DFT results

With r2SCAN, we obtain for Mo2Ni3Si (space group P6_3/mmc) a magnetic moment of 0.00 μB/atom.
Calculations on Heusler ScNi2Sn (space group Fm-3m) with r2SCAN yield an interband ε2 (3 eV) of 12 and an interband ε2 (5 eV) of 12.
Calculations on La2ScRhO6 (space group P2_1/c) with r2SCAN shifted to the HSE06 gap yield an onset of direct absorption at 1 per μm of 3.85 eV, a theoretical onset above band gap of 0.25 eV, an onset of direct absorption at 10 per μm of 4.35 eV, a direct absorption at 589 nm of 0.00 per μm and an efficiency of an ideal solar cell 0.5 μm thick by direct absorption of 0.2 %.
With r2SCAN, we obtain for La7Rh2Ge2 (space group Imm2) a mean Bader basin volume (La) of 26.3 Å³, a mean Bader basin volume (Rh) of 32.6 Å³ and a mean Bader basin volume (Ge) of 34.2 Å³.
Calculations on TlSO2Cl (space group P21) with r2SCAN+rVV10 yield an electron effective mass of 3.40 m_e.
With r2SCAN, we obtain for La3Al2Si2 (space group Immm) a mean Bader basin volume (La) of 25.8 Å³, a mean Bader basin volume (Al) of 17.8 Å³ and a mean Bader basin volume (Si) of 33.8 Å³.
With r2SCAN, we obtain for FeRhS4 (space group P2_1/c) a magnetisation of 0.12 T and a spin polarisation at Fermi level of 72 %.
Calculations on Bi3In3S8 (space group R-3m) with r2SCAN+rVV10 yield a mean Bader basin volume (Bi) of 22.2 Å³, a mean Bader basin volume (In) of 21.1 Å³ and a mean Bader basin volume (S) of 30.0 Å³.
With r2SCAN, we obtain for Ba3Mg2 (space group P-3m1) an interband ε2 (3 eV) of 6.8 and an interband ε2 (5 eV) of 1.8.
With r2SCAN+U, we obtain for KCe3Br8 (space group C2/m) an electron density of states mass of 12 m_e, an effective density of conduction states at 300 K of 1e+21 per cm³, a distance to the next conduction band of its spin of 0.00 eV, a distance to the conduction bottom of the other spin of 0.47 eV, a hole mass of 22 m_e and a hole density of states mass of 9.0 m_e.
Calculations on ScPd6In8 (space group R-3) with r2SCAN yield a formation energy of -0.61 eV/atom.
Calculations on Sc6Pd5Sb (space group Cmmm) with r2SCAN yield a mean Bader charge (Sc) of 1.58 e, a mean Bader charge (Pd) of -1.59 e and a mean Bader charge (Sb) of -1.48 e.
With r2SCAN, we obtain for Ba3ScTi2O9 (space group P-3m1) a states at the Fermi level of 0.34 per eV per atom.
With r2SCAN, we obtain for Sc4Rh2PtSn (space group R-3m) a plasma frequency of 3.54 eV, a rms Fermi velocity of 4.41 ×10⁵ m/s, a resistivity times mean free path of 18.9 ×10⁻¹⁶ Ω m², a lowest plasma frequency of 3.42 eV, a highest plasma frequency of 3.60 eV and a resistivity times mean free path along best axis of 18.0 ×10⁻¹⁶ Ω m².
Calculations on CaYAuSn (space group F-43m) with r2SCAN yield a mean Bader basin volume (Ca) of 13.9 Å³, a mean Bader basin volume (Y) of 17.3 Å³, a mean Bader basin volume (Au) of 33.1 Å³ and a mean Bader basin volume (Sn) of 37.2 Å³.
Calculations on Ca2Rh5GaB2 (space group P4/mbm) with r2SCAN yield a plasma frequency of 3.65 eV, a rms Fermi velocity of 4.97 ×10⁵ m/s, a resistivity times mean free path of 19.6 ×10⁻¹⁶ Ω m², a lowest plasma frequency of 3.35 eV, a highest plasma frequency of 4.18 eV and a resistivity times mean free path along best axis of 14.8 ×10⁻¹⁶ Ω m².